{"compound": "Co at the Σ9 (114)[1-10] symmetric tilt grain boundary in fcc Rh", "system": "substituting for Rh 1.7 Å from the boundary plane, one solute atom per 1.23 nm²", "method": "DFT (r2SCAN)", "remark": "this method missed its lab check", "impurity segregation energy with respect to the substitutional position in bulk Rh (negative = attractive) [eV]": -0.19}